{"compound": "wurtzite AlN", "space_group": "P63mc", "system": "Al on N's site, charge 0, spin 1, about C3v symmetry, nucleus: Al with 3 N at 1.90 Å and 1 Al at 2.29 Å, 2.29 Å from the atom with the most spin", "method": "DFT-HSE06", "remark": "the isotropic part lacks core polarization", "isotropic ²⁷Al hyperfine coupling a [MHz]": -19.3, "axial ²⁷Al hyperfine coupling b (A∥ = a + 2b) [MHz]": -0.95}
{"compound": "a-TiO2 with an OH site density of 4.1 sites/nm²", "system": "reaction O-H* + MoCl5 → O-MoCl4* + HCl at a full inhibitor layer of butylphosphonic acid (bound by BuPO3H2 + OH* → PC4H10O3* + H2O; 3.4 per nm²), 1.46 nm² supercell, gas pressure 10 Pa", "method": "transition-state theory on optB88-vdW//r2SCAN+rVV10", "remark": "not checked against measurements; from a constrained structure, not a true saddle; one patch of a glass that a learned potential made; the final products' energy is unknown; with estimated vibrations", "log10 of the net rate per site in s⁻¹, ignoring competing reactions (250 °C)": -21.1, "log10 of the net rate per site in s⁻¹, ignoring competing reactions (400 °C)": -16.7, "log10 of the net rate per site in s⁻¹, ignoring competing reactions (550 °C)": -13.9}
{"compound": "amorphous oxide with a metal composition of In:Ga:Zn = 2:1:3", "system": "O vacancy (charge +1; the missing O was bonded to 2 In, 1 Ga and 1 Zn; nearest metals In at 2.4 Å, In at 2.4 Å, Zn at 2.5 Å, Ga at 2.7 Å and Ga at 3.2 Å)", "method": "DFT-r2SCAN", "remark": "not checked against measurements; a learned potential made the glass; it may ionize in a larger cell; this form is never the stable one in HSE06", "standard deviation of the whole ESR pattern from In, Ga and H hyperfine splittings [mT]": 173.1, "standard deviation of the whole ESR pattern from In, Ga and H hyperfine splittings (without the nucleus that adds most) [mT]": 39.7, "participation ratio of the spin (as a share of a cell of about 160 atoms)": 0.065}
{"compound": "Nb (niobium)", "space_group": "Im-3m, cubic", "system": "under uniaxial tension along [110], all other stress components relaxed", "method": "DFT-r2SCAN", "remark": "the structure may change to another form before the highest stress; past the first instability in r2SCAN", "transverse strain (perpendicular to the load and to [001], at 15% tensile strain) [%]": -6.5, "transverse strain (perpendicular to the load and to [001], at 17.5% tensile strain) [%]": -6.8, "transverse strain (perpendicular to the load and to [001], at 20% tensile strain) [%]": -6.8, "transverse strain (perpendicular to the load and to [001], at 22.5% tensile strain) [%]": -6.8, "transverse strain (perpendicular to the load and to [001], at 25% tensile strain) [%]": -6.8, "transverse strain (perpendicular to the load and to [001], at 27.5% tensile strain) [%]": -6.8}
{"compound": "α-silicon nitride", "space_group": "P31c, trigonal", "system": "interstitial Ta atom (Ta_{i})", "method": "r2SCAN with HSE06 band edges", "remark": "a lower state may be missing; the carriers may be the host's own; a charge may not be stable", "lowest stable charge [e]": -3}
{"compound": "TeOCl + Cl channel of gas-phase TeOCl2 dissociation", "method": "CCSD(T)//ωB97X-D3(BJ)", "remark": "not checked against measurements", "bond dissociation energy at 0 K [eV]": 2.64}
{"compound": "La/Sc co-substituted Sr3Ti2O7 (Ruddlesden-Popper phase, 1 La replacing Sr and 1 Sc replacing Ti in 2 f.u.)", "system": "lowest arrangement found, stress-free, space group P1, the ideal Ruddlesden-Popper cell's axes a ≤ b", "method": "DFT-PBEsol", "remark": "not checked against measurements; includes local shifts around the defects", "mean polar displacement of Ti along a [Å]": 0.013, "mean polar displacement of Ti along b [Å]": 0.046, "mean polar displacement of Ti along c [Å]": 0.080}
{"compound": "SiGe (F-43m) with P on 0.926% of the Si sites (2.2×10²⁰ cm⁻³)", "system": "ordered alloy, periodic array of neutral dopants, at the undoped r2SCAN lattice, no spin-orbit coupling", "method": "TASK on r2SCAN geometries", "remark": "not checked against measurements", "number of free electrons per dopant": 1}